With DFT (PBEsol), we obtain for an adsorbed Ag monomer on compressively strained Cu(110) (1.5%, biaxial) (remark: not checked against measurements) a hopping diffusion barrier in the easiest direction of 0.303 eV, a hopping diffusion barrier in the second easiest direction of 1.025 eV and a barrier for exchange with a surface atom of 0.390 eV.
Calculations on a lone N ad-atom directly on TaC(100), with no layer in between with rev-vdW-DF2 (remark: the same calculation in r2SCAN+rVV10 missed its lab check on barriers) yield a hopping diffusion barrier in the easiest direction of 1.353 eV.
Calculations on a single Ti atom adsorbed on Re(0001) with DFT (PBEsol) (remark: the same calculation in r2SCAN+rVV10 missed its lab check on barriers) yield a hopping diffusion barrier in the easiest direction of 0.203 eV.
With r²SCAN+rVV10, we obtain for a single S adatom on Pd(111) (remark: this method missed its lab check on barriers; the slab's magnetism may be an artefact) a hopping diffusion barrier in the easiest direction of 0.379 eV.
Calculations on a single Al atom adsorbed on Ag(110) with RPBE (remark: the same calculation in r2SCAN+rVV10 missed its lab check on barriers) yield a hopping diffusion barrier in the easiest direction of 0.189 eV, a hopping diffusion barrier in the second easiest direction of 0.826 eV and a barrier for exchange with a surface atom of 0.115 eV.
Calculations on a single O adatom on bare NiSi(010), in the setting Pnma, whose b is the shortest axis with r²SCAN+rVV10 (remark: this method missed its lab check on barriers; a lower route may have been missed; probably depends on the cell's size; the thin slab distorts; the surface is metastable, as it has a lower form) yield a hopping diffusion barrier in the easiest direction of 1.226 eV.
With r²SCAN+rVV10, we obtain for a single Mo adatom on Al(111) with Ag in a quarter of its top layer (remark: not checked against measurements; the adatom is metastable, as it's lower once it enters or rearranges the surface; functionals disagree on its spin; the added element's arrangement is assumed) a hopping diffusion barrier in the easiest direction of 0.422 eV and a barrier for exchange with a surface atom of 0.752 eV.
With RPBE, we obtain for a single V atom adsorbed on Mo(100) (remark: the same calculation in r2SCAN+rVV10 missed its lab check on barriers) a hopping diffusion barrier in the easiest direction of 0.936 eV.